DFT results

Task: estimate the BEEF-vdW result for Se substituting for Te in TeI4 [P-1] (1 in 6) (remark: doubtful: it includes the strain energy of another functional's geometry).
Answer: substitutional energy 0.97 eV

Q: What does PET-OMat-S (machine-learned potential) give for an In_Ta center in L21 TaCo2Al (1 of 8 replaced)?
A: The substitutional energy is 0.95 eV.

Q: What does hybrid DFT (HSE06) give for a Ba_Sr center in Sr2SnO4 [P42/ncm] (1 of 8 replaced)?
A: The substitutional energy is 0.26 eV.

Q: What does optB88-vdW give for Bi substituting for Pd in PdNiGe [P4/nmm] (1 in 8) (remark: doubtful: it includes the strain energy of another functional's geometry)?
A: The substitutional energy is 3.33 eV.

Q: What does r²SCAN+rVV10 give for a Fe_Cd center in chalcopyrite CdGeP2 [I-42d] (1 of 8 replaced)?
A: The substitutional energy is 0.69 eV.

Q: What does PET-OMat-S (machine-learned potential) give for a Sb_Te center (site 2 of 2) in Pt2S2SeTe [P3m1] (1 of 6 replaced) (remark: doubtful: it includes the strain energy of another functional's geometry)?
A: The substitutional energy is 0.10 eV.

Q: What does r²SCAN+SOC give for As substituting for Se (next to 6 Pb) in Pb3SnS2Se2 [Pmm2] (1 in 8) (remark: doubtful: it includes the strain energy of another functional's geometry)?
A: The substitutional energy is 1.57 eV.

Task: estimate the PET-OMat-S (machine-learned potential) result for a Mn_W center (next to 8 W) in NbW3Mo2 [P4/mmm] (1 of 12 replaced).
Answer: substitutional energy 0.58 eV

Task: estimate the PET-MAD-S 1.6 (machine-learned potential) result for Cd substituting for Mg (14-fold site) in Mg3Ag4Al [I4/mmm] (1 in 15).
Answer: substitutional energy 0.32 eV

Q: What does hybrid DFT (HSE06) give for a Ti_Zr center (site 1 of 2) in ZrCo3B2 [R-3m] (1 of 6 replaced) (remark: doubtful: it includes the strain energy of another functional's geometry)?
A: The substitutional energy is 0.25 eV.

Task: estimate the hybrid DFT (HSE06) result for Cu substituting for Sn in Ti2Sn [P63/mmc] (1 in 12) (remark: doubtful).
Answer: substitutional energy 1.42 eV

Q: What does optPBE-vdW give for a Li_Pd center (site 1 of 5) in Pd7Ag5 [Pmm2] (1 of 21 replaced) (remark: doubtful: it includes the strain energy of another functional's geometry)?
A: The substitutional energy is -0.91 eV.

Task: estimate the PET-MAD-S 1.6 (machine-learned potential) result for an As_Ge center in Hf3Ta2Ge3 [P63/mcm] (1 of 12 replaced).
Answer: substitutional energy -0.30 eV

Q: What does DFT-LDA give for a Na_V center in bcc V (1 of 32 replaced) (remark: doubtful: it includes the strain energy of another functional's geometry)?
A: The substitutional energy is 3.84 eV.

Q: What does hybrid DFT (HSE06) give for a Ni_Mn center in BaSrMn2O5 [P4/mmm] (1 of 8 replaced) (remark: not the ground state; doubtful: it includes the strain energy of another functional's geometry)?
A: The substitutional energy is 2.34 eV.

Q: What does PET-MAD-S 1.6 (machine-learned potential) give for Ta substituting for Ti in TiNi2Sn [Fm-3m] (1 in 8)?
A: The substitutional energy is 0.94 eV.

Q: What does DFT (r2SCAN) give for a Rh_Ir center (next to 4 Ir and 8 Nb) in Nb3Ir4Zn [P4/mmm] (1 of 16 replaced)?
A: The substitutional energy is 0.21 eV.

Q: What does DFT (r2SCAN) give for a Hf_Gd center in GdIr2 [Fd-3m] (1 of 8 replaced)?
A: The substitutional energy is 0.59 eV.

Q: What does hybrid DFT (HSE06) give for Lu substituting for Pd in PdSe2 [Pbca] (1 in 8) (remark: doubtful: it includes the strain energy of another functional's geometry)?
A: The substitutional energy is -3.01 eV.

Task: estimate the DFT (r2SCAN) result for a P_Te center (site 4 of 4) in Sn4AsTe7 [P-3m1] (1 of 21 replaced) (remark: doubtful: it includes the strain energy of another functional's geometry).
Answer: substitutional energy 0.72 eV

Task: estimate the PET-OMat-S (machine-learned potential) result for Ni substituting for Cu (9-fold site) in KCu3Se2 [C2/m] (1 in 18).
Answer: substitutional energy 0.44 eV

Q: What does DFT (r2SCAN) give for an Al_Ge center in LaPd4Ge2 [P42/mnm] (1 of 8 replaced)?
A: The substitutional energy is -0.20 eV.

Q: What does DFT (PBEsol) give for a Zn_Mg center (12-fold site) in Mg8YAg4 [C2/m] (1 of 16 replaced)?
A: The substitutional energy is -0.07 eV.

Q: What does PET-OMat-S+D3(BJ) (machine-learned potential) give for a Br_Cl center in Y2H2ClI3 [P3m1] (1 of 4 replaced)?
A: The substitutional energy is 0.46 eV.

Q: What does DFT (PBEsol) give for an As_Sn center (site 6 of 7) in Sn7Ge2Si5 [Imm2] (1 of 14 replaced) (remark: doubtful: it relaxed to a cell whose proportions differ from the given one's by over 8%)?
A: The substitutional energy is 0.18 eV.

Task: estimate the hybrid DFT (HSE06) result for Hg substituting for Cd in K4CdCl6 [R-3c] (1 in 4) (remark: doubtful: it includes the strain energy of another functional's geometry).
Answer: substitutional energy 1.70 eV

Task: estimate the DFT (r2SCAN) result for a Cd_Pd center in V2CoPd [P4/mmm] (1 of 8 replaced).
Answer: substitutional energy 1.20 eV

Q: What does hybrid DFT (HSE06) give for a Pd_Ge center in α-quartz GeO2 [P3121] (1 of 9 replaced)?
A: The substitutional energy is 7.52 eV.

Task: estimate the DFT (PBEsol) result for a W_Zr center in ScHfZr2N [P2/m] (1 of 12 replaced).
Answer: substitutional energy 1.46 eV

Q: What does SG4 give for a Sn_Ga center (site 1 of 4) in Ga4PSb3 [R3m] (1 of 16 replaced) (remark: doubtful: it includes the strain energy of another functional's geometry)?
A: The substitutional energy is 0.81 eV.

Task: estimate the DFT (PBEsol) result for a Re_Ti center in NiAs-type TiSe (1 of 18 replaced).
Answer: substitutional energy 3.59 eV

Task: estimate the mBEEF result for a Po_Te center in a sheet of Ti2TeSe6 (1 of 5 replaced) (remark: doubtful: it includes the strain energy of another functional's geometry).
Answer: substitutional energy -0.08 eV